1. α-cristobalite SiO2(101) surface with 4.9 OCH3 groups per nm², reaction OMe* + aniline → NHPh* + MeOH, A = 1.63 nm², P = 10 Pa: transition-state theory on ωB97M-V//r2SCAN+rVV10 (remark: r2SCAN+rVV10 missed its lab check on sticking probabilities) lg(r_net / s⁻¹) per site, competing pathways excluded, T = 150 °C -18.4, lg(r_net / s⁻¹) per site, competing pathways excluded, T = 250 °C -15.3, lg(r_net / s⁻¹) per site, competing pathways excluded, T = 350 °C -13.2, lg(r_net / s⁻¹) per site, competing pathways excluded, T = 450 °C -11.6
2. hydroxylated m-ZrO2(-111) slab carrying 4.5 bridging OH per nm², reaction Mo(CO)6 → MoC6O6* (in which its C bonds to the surface's O), A = 1.33 nm², P = 10 Pa: transition-state theory on rev-vdW-DF2//r2SCAN+rVV10 (remark: this method missed its lab check on sticking probabilities; the product can fall back, so it assumes a further step that takes 1 s; with estimated vibrations) lg(r_net / s⁻¹) per site, competing pathways excluded, T = 150 °C -10.2, lg(r_net / s⁻¹) per site, competing pathways excluded, T = 250 °C -10.9, lg(r_net / s⁻¹) per site, competing pathways excluded, T = 350 °C -11.3, lg(r_net / s⁻¹) per site, competing pathways excluded, T = 450 °C -11.6
3. amorphous Si3N4 with 4.3 NH2 and 4.3 NH per 100 Å² of surface, reaction N-H* + MoCp2H2 → N-MoH2(C5H5)* + CpH (MoCp2H2 = bis(cyclopentadienyl)dihydridomolybdenum) at a full inhibitor layer of acetylacetone (enol) (bound by Hacac + NH2* → C5H7O2* + NH3; 3.4 per nm²), less one molecule per cell,, A = 1.16 nm², P = 10 Pa: transition-state theory on optB88-vdW//r2SCAN+rVV10 (remark: not checked against measurements; a spectator ligand has slipped on or left its metal; its edge-sharing tetrahedra may be unusually reactive; one patch of a glass that a learned potential made; the slab has a lower form; with estimated vibrations) lg(r_net / s⁻¹) per site, competing pathways excluded, T = 150 °C -27.6, lg(r_net / s⁻¹) per site, competing pathways excluded, T = 250 °C -22.6, lg(r_net / s⁻¹) per site, competing pathways excluded, T = 350 °C -19.2
4. non-crystalline HfO2 with 6.7 surface OH groups per square nanometer, reaction Hf(NEtMe)4 → HfC12H32N4(H)* (in which the surface's O-H bond parts, with what it took from the surface in brackets; Hf(NEtMe)4 = tetrakis(ethylmethylamido)hafnium) at a full inhibitor layer of butanethiol (bound by BuSH + OH* → C4H9S* + H2O; 3.3 per nm²), less one molecule per cell,, A = 1.19 nm², P = 10 Pa: transition-state theory on rev-vdW-DF2//r2SCAN+rVV10 (remark: not checked against measurements; from a constrained structure, not a true saddle; one patch of a glass that a learned potential made; the product can fall back, so it assumes a further step that takes 1 s; with estimated vibrations) lg(r_net / s⁻¹) per site, competing pathways excluded, T = 150 °C -3.4, lg(r_net / s⁻¹) per site, competing pathways excluded, T = 250 °C -6.6, lg(r_net / s⁻¹) per site, competing pathways excluded, T = 350 °C -8.8
5. non-crystalline Al2O3 with 7.2 surface OH groups per square nanometer, reaction Mo(CO)6 → Mo(CO)5* + CO at a full inhibitor layer of butyltrihydroxysilane (bound by Si(nBu)(OH)3 + OH* → SiC4H11O3* + H2O; 3.6 per nm²), less one molecule per cell,, A = 1.11 nm², P = 10 Pa: transition-state theory on optB88-vdW//r2SCAN+rVV10 (remark: not checked against measurements; one patch of a glass that a learned potential made; the slab has a lower form; with estimated vibrations) lg(r_net / s⁻¹) per site, competing pathways excluded, T = 150 °C -17.2, lg(r_net / s⁻¹) per site, competing pathways excluded, T = 250 °C -13.9, lg(r_net / s⁻¹) per site, competing pathways excluded, T = 350 °C -11.7
6. bare Mo(110), reaction Ru(dmbd)(CO)3 → Ru(CO)3* + dmbd* (Ru(dmbd)(CO)3 = tricarbonyl(2,3-dimethylbutadiene)ruthenium), 1.12 nm² cell, gas at 10 Pa: transition-state theory on rev-vdW-DF2//r2SCAN+rVV10 (remark: this method missed its lab check on sticking probabilities; from a constrained structure, not a true saddle; with estimated vibrations) lg(r_net / s⁻¹) per site, competing pathways excluded, T = 150 °C 2.3, lg(r_net / s⁻¹) per site, competing pathways excluded, T = 250 °C 3.8, lg(r_net / s⁻¹) per site, competing pathways excluded, T = 350 °C 3.5, lg(r_net / s⁻¹) per site, competing pathways excluded, T = 450 °C 3.1
7. bare tetragonal W2N(001), of the β-Mo2N type, reaction H2 → H* + H* (with one H going to the surface's N), A = 1.46 nm², P = 10 Pa: transition-state theory on rev-vdW-DF2//r2SCAN+rVV10 (remark: r2SCAN+rVV10 missed its lab check on barriers; its electronic state is in doubt; the adsorbed molecule has a nearly broken bond; the product can fall back, so it assumes a further step that takes 1 s; the slab has a lower form; with estimated vibrations) lg(r_net / s⁻¹) per site, competing pathways excluded, T = 150 °C -8.7, lg(r_net / s⁻¹) per site, competing pathways excluded, T = 250 °C -9.0, lg(r_net / s⁻¹) per site, competing pathways excluded, T = 350 °C -9.3, lg(r_net / s⁻¹) per site, competing pathways excluded, T = 450 °C -9.4
8. pristine Cu(111), reaction [C4H9S]* + Hf(OtBu)4 → OtBu* + [C4H9S]Hf(OtBu)3* (Hf(OtBu)4 = tetrakis(tert-butoxo)hafnium) at a full inhibitor layer of butanethiol (bound by BuSH → C4H9S* + ½ H2; 6.1 per nm²), A = 1.48 nm², P = 10 Pa: transition-state theory on r2SCAN+rVV10 (remark: not checked against measurements; a higher saddle may lie on the way; a product has no bond to the surface, and might desorb; a surface atom is drawn up, over an unknown barrier; an inhibitor lifts off the surface, over an unknown barrier; an unconfirmed saddle; the product can fall back, so it assumes a further step that takes 1 s; with estimated vibrations) lg(r_net / s⁻¹) per site, competing pathways excluded, T = 150 °C -46.2, lg(r_net / s⁻¹) per site, competing pathways excluded, T = 250 °C -40.4, lg(r_net / s⁻¹) per site, competing pathways excluded, T = 350 °C -36.4
9. clean TiN (100) facet, reaction Mo(PhEt)2 → Mo(PhEt)* + PhEt* (Mo(PhEt)2 = bis(ethylbenzene)molybdenum) at a full inhibitor layer of acetylacetone (enol) (bound by Hacac → C5H7O2* + ½ H2; 3.4 per nm²), A = 1.78 nm², P = 10 Pa: transition-state theory on r2SCAN+rVV10 (remark: not checked against measurements; a surface atom is drawn up, over an unknown barrier; from a constrained structure, not a true saddle; the final products' energy is unknown; with estimated vibrations) lg(r_net / s⁻¹) per site, competing pathways excluded, T = 150 °C -88.0, lg(r_net / s⁻¹) per site, competing pathways excluded, T = 250 °C -71.5, lg(r_net / s⁻¹) per site, competing pathways excluded, T = 350 °C -60.3
10. pristine W(110), reaction HfCp(NMe2)3 → C11H22HfN3* + H* (by C-H scission; HfCp(NMe2)3 = (cyclopentadienyl)tris(dimethylamido)hafnium) at a full inhibitor layer of aniline (bound by aniline → C6H6N* + ½ H2; 2.0 per nm²), less one molecule per cell,, A = 1.48 nm², P = 10 Pa: transition-state theory on optB88-vdW//r2SCAN+rVV10 (remark: not checked against measurements; an unconfirmed saddle; with estimated vibrations) lg(r_net / s⁻¹) per site, competing pathways excluded, T = 150 °C 4.0, lg(r_net / s⁻¹) per site, competing pathways excluded, T = 250 °C 4.1, lg(r_net / s⁻¹) per site, competing pathways excluded, T = 350 °C 3.5
11. Si(100)-(2×1), with one H on each dimer atom, reaction Si-H* + SiH4 → Si-SiH3* + H2, 1.18 nm² cell, gas at 10 Pa: transition-state theory on rev-vdW-DF2//r2SCAN+rVV10 (remark: this method missed its lab check on sticking probabilities; with estimated vibrations) lg(r_net / s⁻¹) per site, competing pathways excluded, T = 150 °C -24.5, lg(r_net / s⁻¹) per site, competing pathways excluded, T = 250 °C -19.4, lg(r_net / s⁻¹) per site, competing pathways excluded, T = 350 °C -15.9, lg(r_net / s⁻¹) per site, competing pathways excluded, T = 450 °C -13.4
12. non-crystalline Ta2O5 with 4.7 surface OH groups per square nanometer, reaction [C4H9O3P]H* + HfCl4 → [C4H9O3P]HfCl3* + HCl at a full inhibitor layer of butylphosphonic acid (bound by BuPO3H2 + OH* → PC4H10O3* + H2O; 4.7 per nm²), A = 1.27 nm², P = 10 Pa: transition-state theory on rev-vdW-DF2//r2SCAN+rVV10 (remark: not checked against measurements; one patch of a glass that a learned potential made; the slab has a lower form; with estimated vibrations) lg(r_net / s⁻¹) per site, competing pathways excluded, T = 150 °C -9.4, lg(r_net / s⁻¹) per site, competing pathways excluded, T = 250 °C -7.8, lg(r_net / s⁻¹) per site, competing pathways excluded, T = 350 °C -6.7
13. pristine Ru(0001), reaction [C5H6O2]H* + HfCl4 → [C5H6O2]HfCl3* + HCl at a full inhibitor layer of acetylacetone (enol) (bound by Hacac → C5H7O2* + ½ H2; 2.5 per nm²), A = 1.57 nm², P = 10 Pa: transition-state theory on r2SCAN+rVV10 (remark: not checked against measurements; with estimated vibrations) lg(r_net / s⁻¹) per site, competing pathways excluded, T = 150 °C -4.1, lg(r_net / s⁻¹) per site, competing pathways excluded, T = 250 °C -2.2, lg(r_net / s⁻¹) per site, competing pathways excluded, T = 350 °C -1.9
14. OH-covered Cu2O(100) (5.6 bridging OH per nm²), a model for native Cu oxide, reaction [C5H7O2]* + Hf(NMe2)4 → NMe2* + [C5H7O2]Hf(NMe2)3* (Hf(NMe2)4 = tetrakis(dimethylamido)hafnium) at a full inhibitor layer of acetylacetone (enol) (bound by Hacac + OH* → C5H7O2* + H2O; 2.8 per nm²), A = 1.43 nm², P = 10 Pa: transition-state theory on r2SCAN+rVV10 (remark: not checked against measurements; a surface atom is drawn up, over an unknown barrier; from a constrained structure, not a true saddle; in the adsorbed product the ligand only bridges to the surface; the product can fall back, so it assumes a further step that takes 1 s; with estimated vibrations) lg(r_net / s⁻¹) per site, competing pathways excluded, T = 150 °C -21.7, lg(r_net / s⁻¹) per site, competing pathways excluded, T = 250 °C -19.2, lg(r_net / s⁻¹) per site, competing pathways excluded, T = 350 °C -19.0
15. AlN(0001), with NH2 on three in four of the top Al atoms and NH3 on the rest, carrying the product of N-H* + Mo(NtBu)2(NMe2)2 → N-Mo(NtBu)2(NMe2)* + HNMe2, reaction Mo(NtBu)2(NMe2)* + H2 → MoH(NtBu)(NHtBu)(NMe2)*, 1.00 nm² cell, gas at 10 Pa: transition-state theory on optB88-vdW//r2SCAN+rVV10 (remark: not checked against measurements; the polar slab has an unscreened field; the precursor's own reaction is doubtful; the product can fall back, so it assumes a further step that takes 1 s; with estimated vibrations) lg(r_net / s⁻¹) per site, competing pathways excluded, T = 150 °C -20.9, lg(r_net / s⁻¹) per site, competing pathways excluded, T = 250 °C -19.1, lg(r_net / s⁻¹) per site, competing pathways excluded, T = 350 °C -17.9, lg(r_net / s⁻¹) per site, competing pathways excluded, T = 450 °C -17.1
16. amorphous WO3 with 4.1 OH per nm² (a model of tungsten's native oxide), reaction [C4H12NSi]H* + HfCl4 → [C4H12NSi]HfCl3* + HCl at a full inhibitor layer of bis(dimethylamino)dimethylsilane (bound by SiMe2(NMe2)2 + 2 H* → SiC4H13N* + C2H7N; 2.0 per nm²), 1.46 nm² cell, gas at 10 Pa: transition-state theory on r2SCAN+rVV10 (remark: not checked against measurements; a product has no bond to the surface, and might desorb; from a constrained structure, not a true saddle; one patch of a glass that a learned potential made; other bonds change too; the products lie above the transition state; the reference layer relaxed to a lower form; with estimated vibrations) lg(r_net / s⁻¹) per site, competing pathways excluded, T = 150 °C -4.6, lg(r_net / s⁻¹) per site, competing pathways excluded, T = 250 °C -1.6, lg(r_net / s⁻¹) per site, competing pathways excluded, T = 350 °C -1.0